[r2SCAN with half a core hole] a-InGaZnO4 model prepared by cooling at 3 K/ps, O atom (neighbours Zn at 1.98 Å (which has 4 O), In at 2.13 Å (6 O), Ga at 2.18 Å (5 O), In at 2.20 Å (6 O)), defect-free, quenched sample 1, 1 eV broadening, energy scale calibrated to ZnO's measured peak (remark: not checked against measurements; a learned potential made the glass): σ_peak (O K-edge absorption, 1st of 2 peaks) = 1.04 Mb, σ_abs at O K-edge peak 2 of 2 = 1.17 Mb
[r2SCAN with half a core hole] amorphous indium gallium zinc oxide with an atomic ratio of In:Ga:Zn = 2:1:2, O atom (neighbours Ga at 1.81 Å (which has 4 O), In at 2.01 Å (4 O), Zn at 2.02 Å (4 O); 1.88 Å from the defect) at an O vacancy (charge +2; the missing O was bonded to 2 In, 1 Ga and 1 Zn; nearest metals Ga at 2.1 Å, Zn at 2.4 Å, In at 2.4 Å, In at 2.6 Å and Ga at 3.2 Å), 1 eV broadening, energy scale calibrated to ZnO's measured peak (remark: not checked against measurements; a learned potential made the glass): σ_peak (O K-edge absorption, 1st of 4 peaks) = 1.11 Mb, σ_abs at O K-edge peak 2 of 4 = 0.90 Mb, O K-edge absorption cross section at the 3rd of 4 peaks = 0.78 Mb, σ_peak (O K-edge, peak 4 of 4) = 0.59 Mb
[LAK with a full core hole on r2SCAN geometries] amorphous InGaO_x (In/Ga = 1/1), O atom (neighbours Ga at 1.88 Å (which has 4 O), Ga at 1.93 Å (5 O), Ga at 1.98 Å (5 O)), defect-free, quenched sample 2, 1 eV broadening, energy scale calibrated to ZnO's measured peak (remark: not checked against measurements; a learned potential made the glass): σ_peak (O K-edge absorption, 1st of 3 peaks) = 1.19 Mb, σ_abs at O K-edge peak 2 of 3 = 1.00 Mb, O K-edge absorption cross section at the 3rd of 3 peaks = 0.46 Mb
[r2SCAN with half a core hole] amorphous In-Ga-Zn oxide (In:Ga:Zn = 1:3:6), O atom (neighbours Ga at 1.78 Å (which has 4 O), Ga at 1.80 Å (4 O), Zn at 2.16 Å (5 O)), defect-free, quenched sample 2, 1 eV broadening, energy scale calibrated to ZnO's measured peak (remark: not checked against measurements; a learned potential made the glass): σ_peak (O K-edge absorption, 1st of 5 peaks) = 0.77 Mb, σ_abs at O K-edge peak 2 of 5 = 1.05 Mb, O K-edge absorption cross section at the 3rd of 5 peaks = 1.07 Mb, σ_peak (O K-edge, peak 4 of 5) = 0.51 Mb, σ_peak (O K-edge, peak 5 of 5) = 0.56 Mb